Computed values

formula; space group; functional; result
tetragonal bismuth nickel oxide BiNiO4; I4_1md, no. 109; r2SCAN; "density ρ 7.89 g/cm^3; energy above the convex hull of competing phases 95 meV per atom; cohesive energy per atom 3.95 eV per atom; density of states at the Fermi level 0.01 per eV per atom"
hexagonal zinc titanium nitride ZnTi4N3; P6_3/mcm, no. 193; r2SCAN; "density ρ 5.53 g/cm^3; energy above the convex hull of competing phases 26 meV per atom; cohesive energy per atom 5.86 eV per atom; density of states at the Fermi level 0.51 per eV per atom"
CdIn2GeN4; I-42m; r2SCAN; "density ρ 6.82 g/cm^3; energy above the convex hull of competing phases 12 meV per atom; cohesive energy per atom 3.69 eV per atom"
tetragonal Cu24Sn3RuW4S32; I-42m, no. 121; r2SCAN; "density ρ 5.24 g/cm^3; energy above the convex hull of competing phases 62 meV per atom; cohesive energy per atom 4.11 eV per atom"
monoclinic radium vanadium oxide RaV4O8; C2/m, no. 12; r2SCAN+U; "density ρ 4.75 g/cm^3; energy above the convex hull of competing phases 91 meV per atom"
monoclinic intermetallic BaMg9In3; C2/m, no. 12; r2SCAN; "density ρ 3.59 g/cm^3; energy above the convex hull of competing phases 31 meV per atom; cohesive energy per atom 2.06 eV per atom; density of states at the Fermi level 0.34 per eV per atom"
Nb3Mo3SnSi; R3; r2SCAN; "density ρ 8.97 g/cm^3; energy above the convex hull of competing phases 41 meV per atom; cohesive energy per atom 5.79 eV per atom; density of states at the Fermi level 0.38 per eV per atom"
triclinic indium gallium oxide In2Ga4O9; P-1, no. 2; r2SCAN+rVV10; "density ρ 6.23 g/cm^3; energy above the convex hull of competing phases 21 meV per atom; cohesive energy per atom 4.92 eV per atom"